[r2SCAN] HZO in P21, Pt dopant on a Zr site, ordered alloy: QTAIM charge of the Pt atom with the defect in the +3 charge state = 1.84 e, QTAIM charge of the Pt atom with the defect in the +1 charge state = 1.79 e, QTAIM charge of the Pt atom with the defect in the 0 charge state = 1.61 e, QTAIM charge of the Pt atom with the defect in the -1 charge state = 1.30 e, QTAIM charge of the Pt atom with the defect in the -2 charge state = 0.88 e, QTAIM charge of the Pt atom with the defect in the -4 charge state = 0.01 e
[r2SCAN+rVV10] AlSb in F-43m, Pt on Al's site: QTAIM charge of the Pt atom with the defect in the +1 charge state = -0.70 e, QTAIM charge of the Pt atom with the defect in the 0 charge state = -0.75 e, QTAIM charge of the Pt atom with the defect in the -2 charge state = -0.84 e